Calculated properties

formula, system, theory, remark, (0/-) level relative to the valence band maximum [eV], "shift per unit pressure of the (0/-1) defect level measured from the valence band edge, E_T − E_V [meV/GPa]", "pressure dependence of the (0/-1) level depth below E_C, d(E_C − E_T)/dP [meV/GPa]"
monoclinic hafnium oxide, "defect pair of Sr incorporated on the Hf sublattice and Ta incorporated on the Hf sublattice, lowest-energy configuration for each charge state", hybrid DFT (HSE06), its two charges lie on unlike sites or axes; not checked against measurements, 0.93, -2, 3